Relaxed structures from a DFT study of the reaction O-H* + InMe3 → O-InMe2* + CH4 (first ligand exchange) on hydroxylated monoclinic HfO2(-111), with 2.3 terminal OH, 2.3 bridging OH and 2.3 H2O per nm²

They can include metastable forms and reference structures, such as a clean host or a free molecule. Learned potentials proposed many of the starting structures, and made any amorphous part.

A slab (C2H29Hf36InO84), relaxed in r2SCAN+rVV10 with the first 54 atoms held:
152
Lattice="11.8704 0 0 -4.9449 11.0328 0 0 0 27.5" pbc="T T F"
H 5.781 0.335 6.001
H 0.175 4.016 6.001
H 6.436 7.677 6
H 2.74 1.61 6.149
H 3.403 8.965 6.148
O 3.085 2.509 6.249
H 2.27 3.106 6.204
H 9.008 5.277 6.155
H 8.532 6.772 6.205
O 3.746 9.864 6.249
H 2.931 10.46 6.204
O -2.521 6.178 6.25
O 6.57 0.337 6.549
O 7.226 7.679 6.548
O 0.965 4.016 6.55
H 7.351 2.435 6.778
H 1.745 6.111 6.779
H -3.86 9.795 6.774
O 7.866 3.129 7.224
O 2.26 6.805 7.224
O -3.345 10.486 7.223
O 10.631 0.476 7.784
O 5.025 4.154 7.785
O -0.58 7.831 7.784
O 4.208 0.469 7.934
O -1.397 4.146 7.936
O 4.867 7.824 7.935
Hf 9.511 2.274 8.338
Hf 3.906 5.952 8.338
Hf -1.699 9.63 8.337
Hf 3.778 2.548 8.42
Hf -1.828 6.225 8.42
Hf 4.438 9.903 8.42
O 8.237 0.675 8.486
O 2.632 4.353 8.487
O -2.974 8.031 8.483
Hf 6.253 0.118 8.597
O 1.75 1.951 8.561
Hf 0.649 3.796 8.598
O 8.016 5.628 8.565
Hf 6.913 7.473 8.598
O 2.41 9.307 8.561
Hf 0.501 0.396 8.899
Hf 6.766 4.074 8.9
Hf 1.161 7.751 8.899
O 5.815 2.093 9.198
O 0.21 5.771 9.199
O 6.476 9.449 9.198
O -0.583 2.231 9.48
O 5.682 5.909 9.48
O 0.077 9.586 9.479
O 8.479 3.11 9.806
O 2.873 6.789 9.806
O -2.731 10.466 9.805
O 3.738 2.843 10.458
O -1.865 6.53 10.464
O 4.397 10.199 10.462
O 6.619 0.159 10.838
O 1.013 3.849 10.843
O 7.28 7.517 10.845
O 0.202 0.29 11.021
O 6.469 3.968 11.022
O 0.868 7.646 11.024
Hf 5.465 1.991 11.357
Hf -0.153 5.678 11.372
Hf 6.123 9.349 11.363
O 4.207 0.414 11.612
Hf -0.267 2.296 11.617
O -1.403 4.091 11.598
Hf 6.002 5.969 11.614
O 4.864 7.77 11.61
Hf 0.397 9.646 11.62
O 9.646 1.681 11.813
Hf 8.511 3.482 11.812
O 4.034 5.363 11.81
Hf 2.905 7.166 11.81
O -1.562 9.04 11.816
Hf -2.702 10.843 11.806
Hf 8.393 0.097 12.045
Hf 2.787 3.776 12.035
Hf -2.805 7.451 12.054
O 1.762 1.809 12.385
O 8.037 5.48 12.395
O 2.43 9.159 12.405
O 7.232 1.932 12.573
O 1.621 5.619 12.601
O -3.975 9.293 12.575
O 4.515 2.926 12.935
O 5.176 10.288 12.946
O -1.085 6.597 12.959
O -0.255 2.655 13.632
O 6.008 6.301 13.623
O 0.414 9.987 13.634
O 8.837 3.536 13.941
O 3.216 7.228 13.944
O -2.395 10.916 13.931
O 2.433 3.675 14.177
O -3.176 7.348 14.202
O 3.091 11.025 14.199
Hf 1.476 1.7 14.522
Hf 7.746 5.373 14.518
Hf 2.133 9.056 14.543
Hf 7.598 1.968 14.8
Hf 1.973 5.641 14.785
Hf -3.623 9.324 14.79
O 0.23 0.131 14.916
O 5.611 1.42 14.904
O 6.499 3.819 14.859
O 0.907 7.486 14.948
O 6.258 8.756 14.863
Hf 4.473 3.223 14.964
O 0.007 5.099 14.997
Hf -1.151 6.91 15.046
Hf 5.142 10.59 14.983
Hf -1.271 3.482 15.128
Hf 4.991 7.177 15.08
Hf -0.622 10.866 15.084
O -1.588 9.02 15.443
O 9.637 1.616 15.471
O 4.017 5.307 15.483
O 3.225 1.634 15.627
O 9.473 5.284 15.629
O 3.871 8.977 15.668
O 0.435 2.645 16.153
O 6.64 6.337 16.194
O 1.034 10.035 16.202
H 0.98 3.336 16.57
H 7.166 7.05 16.604
H 1.54 10.751 16.626
O -3.953 8.974 16.831
O 7.28 1.737 16.853
O 1.789 5.116 16.879
H 5.968 2.665 17.197
O 5.167 3.278 17.154
H 5.544 4.168 17.219
H 2.679 5.073 17.25
O -0.778 7.068 17.165
H 6.624 9.864 17.194
O 5.741 10.36 17.183
H -0.386 7.946 17.262
H 8.078 1.77 17.389
H -3.156 8.953 17.369
H 5.102 9.762 17.586
H 9.896 4.26 17.806
H -0.734 3.064 18.32
In 0.26 5.649 18.387
C -1.172 4.041 18.518
H 1.863 7.712 19.062
H -1.62 4.027 19.513
C 1.518 6.858 19.648
H 2.387 6.291 19.983
H 0.987 7.224 20.526

A slab (C2H29Hf36InO84), relaxed in r2SCAN+rVV10 with the first 54 atoms held:
152
Lattice="11.8704 0 0 -4.9449 11.0328 0 0 0 27.5" pbc="T T F"
H 5.781 0.335 6.001
H 0.175 4.016 6.002
H 6.436 7.677 6
H 2.74 1.61 6.149
H 3.403 8.965 6.148
O 3.085 2.509 6.249
H 2.27 3.106 6.204
H 9.008 5.277 6.155
O -2.521 6.178 6.25
H 8.532 6.772 6.204
O 3.746 9.864 6.249
H 2.93 10.46 6.204
O 6.57 0.337 6.549
O 7.226 7.679 6.548
O 0.964 4.016 6.55
H 7.351 2.435 6.778
H 1.745 6.111 6.779
H -3.86 9.795 6.774
O 7.866 3.129 7.224
O 2.26 6.805 7.224
O -3.345 10.486 7.223
O 10.631 0.476 7.784
O 5.026 4.154 7.785
O -0.58 7.831 7.784
O 4.208 0.469 7.934
O -1.398 4.146 7.936
O 4.867 7.824 7.936
Hf 9.511 2.274 8.338
Hf 3.906 5.952 8.338
Hf -1.699 9.63 8.337
Hf 3.778 2.548 8.42
Hf -1.828 6.225 8.42
Hf 4.438 9.903 8.42
O 8.237 0.675 8.486
O 2.632 4.353 8.487
O -2.974 8.031 8.483
Hf 6.253 0.118 8.598
O 1.75 1.951 8.561
Hf 0.649 3.796 8.598
O 8.016 5.628 8.565
Hf 6.913 7.473 8.598
O 2.41 9.307 8.561
Hf 0.501 0.396 8.9
Hf 6.766 4.074 8.9
Hf 1.161 7.751 8.899
O 5.815 2.093 9.198
O 0.21 5.771 9.199
O 6.476 9.449 9.198
O -0.583 2.231 9.48
O 5.682 5.909 9.48
O 0.077 9.586 9.479
O 8.479 3.11 9.806
O 2.873 6.789 9.806
O -2.731 10.466 9.805
O 3.74 2.849 10.458
O -1.865 6.531 10.465
O 4.399 10.203 10.46
O 6.62 0.16 10.837
O 1.013 3.851 10.841
O 7.282 7.516 10.844
O 0.202 0.291 11.022
O 6.47 3.971 11.022
O 0.868 7.646 11.025
Hf 5.464 1.993 11.357
Hf -0.153 5.678 11.371
Hf 6.124 9.349 11.36
O 4.207 0.414 11.603
Hf -0.267 2.298 11.616
O -1.405 4.091 11.591
Hf 6.002 5.972 11.617
O 4.863 7.77 11.601
Hf 0.398 9.647 11.619
O 9.648 1.682 11.821
Hf 8.509 3.484 11.811
O 4.036 5.364 11.815
Hf 2.905 7.167 11.811
O -1.56 9.039 11.818
Hf -2.701 10.841 11.805
Hf 8.393 0.098 12.042
Hf 2.787 3.779 12.033
Hf -2.805 7.452 12.056
O 1.765 1.812 12.379
O 8.036 5.481 12.4
O 2.432 9.16 12.403
O 7.232 1.935 12.572
O 1.62 5.617 12.601
O -3.974 9.291 12.574
O 4.512 2.924 12.936
O 5.17 10.274 12.942
O -1.087 6.59 12.963
O -0.242 2.679 13.628
O 6.013 6.328 13.627
O 0.42 9.998 13.63
O 8.84 3.536 13.942
O 3.219 7.225 13.943
O -2.379 10.921 13.926
O 8.039 0.002 14.197
O 2.435 3.678 14.179
O -3.176 7.355 14.208
Hf 1.485 1.702 14.507
Hf 7.746 5.381 14.521
Hf 2.135 9.056 14.54
O 0.231 0.143 14.836
Hf 7.599 1.972 14.803
Hf 1.977 5.641 14.789
Hf -3.615 9.334 14.792
O 5.614 1.426 14.904
O 6.499 3.825 14.851
O 0.908 7.485 14.939
O 6.265 8.772 14.909
Hf 4.474 3.228 14.965
O 0.012 5.096 15.016
Hf -1.148 6.913 15.048
Hf 5.131 10.579 14.976
Hf -1.273 3.488 15.119
Hf 4.991 7.186 15.095
Hf -0.615 10.87 15.085
O -1.578 9.021 15.436
O 9.645 1.621 15.487
O 4.023 5.311 15.483
O 3.225 1.636 15.629
O 9.473 5.286 15.63
O 3.878 8.982 15.642
O 0.412 2.603 16.174
O 6.642 6.332 16.198
O 1.039 10.032 16.198
H 0.957 3.288 16.6
H 7.16 7.036 16.629
H 1.552 10.733 16.636
O -3.928 9.062 16.838
O 7.274 1.748 16.852
O 1.805 5.123 16.885
H 11.132 0.468 17.249
H 5.967 2.672 17.199
O 5.166 3.286 17.152
H 5.542 4.176 17.221
H 2.699 5.086 17.247
O -0.773 7.083 17.165
H 6.64 10 17.197
O 5.834 10.605 17.152
H -0.397 7.968 17.255
H 8.064 1.755 17.401
H -3.129 9.018 17.373
H -1.894 4.233 17.83
H -0.641 3.102 18.442
In 0.301 5.702 18.398
C -1.107 4.077 18.575
H 1.943 7.758 18.993
H -1.583 4.105 19.556
C 1.547 6.958 19.622
H 2.382 6.396 20.04
H 0.988 7.404 20.444

A slab (C2H29Hf36InO84), relaxed in r2SCAN+rVV10 with the first 54 atoms held:
152
Lattice="11.8704 0 0 -4.9449 11.0328 0 0 0 27.5" pbc="T T F"
H 5.781 0.335 6.001
H 0.175 4.016 6.001
H 6.436 7.677 6
H 2.74 1.61 6.149
H 3.403 8.965 6.148
O 3.085 2.509 6.249
H 2.27 3.106 6.204
H 9.008 5.277 6.155
H 8.532 6.772 6.205
O 3.746 9.864 6.249
H 2.931 10.46 6.204
O -2.521 6.178 6.25
O 6.57 0.337 6.549
O 7.226 7.679 6.548
O 0.965 4.016 6.55
H 7.351 2.435 6.778
H 1.745 6.111 6.779
H -3.86 9.795 6.774
O 7.866 3.129 7.224
O 2.26 6.805 7.224
O -3.345 10.486 7.223
O 10.631 0.476 7.784
O 5.025 4.154 7.785
O -0.58 7.831 7.784
O 4.208 0.469 7.934
O -1.397 4.146 7.936
O 4.867 7.824 7.935
Hf 9.511 2.274 8.338
Hf 3.906 5.952 8.338
Hf -1.699 9.63 8.337
Hf 3.778 2.548 8.42
Hf -1.828 6.225 8.42
Hf 4.438 9.903 8.42
O 8.237 0.675 8.486
O 2.632 4.353 8.487
O -2.974 8.031 8.483
Hf 6.253 0.118 8.597
O 1.75 1.951 8.561
Hf 0.649 3.796 8.598
O 8.016 5.628 8.565
Hf 6.913 7.473 8.598
O 2.41 9.307 8.561
Hf 0.501 0.396 8.899
Hf 6.766 4.074 8.9
Hf 1.161 7.751 8.899
O 5.815 2.093 9.198
O 0.21 5.771 9.199
O 6.476 9.449 9.198
O -0.583 2.231 9.48
O 5.682 5.909 9.48
O 0.077 9.586 9.479
O 8.479 3.11 9.806
O 2.873 6.789 9.806
O -2.731 10.466 9.805
O 3.74 2.853 10.465
O -1.867 6.527 10.46
O 4.4 10.204 10.458
O 6.618 0.173 10.841
O 1.016 3.838 10.844
O 7.281 7.515 10.837
O 0.205 0.293 11.022
O 6.473 3.969 11.025
O 0.862 7.646 11.021
Hf 5.452 2.001 11.371
Hf -0.142 5.672 11.36
Hf 6.125 9.348 11.357
O 4.2 0.414 11.591
Hf -0.263 2.295 11.617
O -1.402 4.093 11.598
Hf 6.003 5.97 11.619
O 4.867 7.769 11.602
Hf 0.393 9.653 11.615
O 9.642 1.686 11.815
Hf 8.511 3.489 11.811
O 4.045 5.361 11.819
Hf 2.904 7.164 11.805
O -1.562 9.037 11.82
Hf -2.701 10.839 11.811
Hf 8.393 0.101 12.033
Hf -2.817 7.453 12.042
Hf 2.8 3.774 12.056
O 1.771 1.804 12.4
O 8.037 5.483 12.403
O 2.425 9.167 12.378
O 7.226 1.939 12.602
O 1.631 5.614 12.573
O -3.979 9.29 12.572
O -1.097 6.596 12.942
O 5.171 10.277 12.936
O 4.518 2.912 12.963
O -0.252 2.653 13.627
O 6.026 6.321 13.631
O 0.418 10.036 13.627
O 8.825 3.548 13.943
O 3.227 7.244 13.925
O -2.37 10.89 13.943
O 8.041 0 14.179
O 2.43 3.678 14.206
O -3.171 7.357 14.198
Hf 1.48 1.704 14.52
Hf 7.74 5.378 14.539
Hf 2.146 9.057 14.506
O 0.232 0.148 14.844
Hf 7.583 1.964 14.788
Hf 1.99 5.657 14.791
O 0.891 7.498 14.835
Hf -3.611 9.328 14.804
O 6.514 3.807 14.938
O 0.001 5.095 14.91
O 6.276 8.782 14.91
O 5.618 1.419 15.017
Hf 4.457 3.236 15.047
Hf -1.134 6.902 14.976
Hf 5.134 10.583 14.966
Hf -1.274 3.509 15.094
Hf 4.99 7.193 15.086
Hf -0.612 10.843 15.119
O 4.028 5.343 15.434
O 9.627 1.635 15.483
O -1.564 8.975 15.487
O 3.208 1.61 15.629
O 9.483 5.305 15.642
O 3.885 8.991 15.629
O 0.377 2.654 16.197
O 6.642 6.35 16.199
O 1.074 9.958 16.172
H 0.896 3.357 16.628
H 7.156 7.045 16.644
H 1.62 10.644 16.596
O 1.679 5.386 16.838
O 7.407 1.441 16.885
O -3.931 9.127 16.855
O 5.827 10.647 17.15
H 11.14 0.508 17.218
O 4.836 3.403 17.164
H 0.378 6.323 17.197
O -0.429 6.927 17.152
H 6.634 10.038 17.198
H 8.299 1.402 17.251
H 5.217 4.286 17.256
H -0.078 7.823 17.251
H 2.478 5.344 17.372
H -3.142 9.138 17.405
H 3.677 0.576 17.819
In 5.894 2.008 18.394
H -0.021 10.449 18.392
C 4.47 0.393 18.551
H 7.567 4.029 19.031
H 4.007 0.404 19.539
C 7.139 3.236 19.646
H 7.953 2.654 20.08
H 6.572 3.691 20.457
